Computed values

r2SCAN+rVV10 run on clean Si-Co-Si trilayer-terminated CoSi₂(111), surface Co atom (bonded to 7 Si, and to P of the adsorbate; 2.0 Å below the adsorbate-free surface's top heavy atom) beside reacted PCl3 (split into P (on Co and Si), 2 × Cl (on Si) and Cl (on Co and Si)), adsorbed at a surface density of 0.91 × 10¹⁴ per cm² (remark: other products may be lower) finished: minimum Co–Si bond length = 2.29 Å, largest bonded Co–Si distance = 2.66 Å, substrate–adsorbate bond distance d(Co–P) = 2.38 Å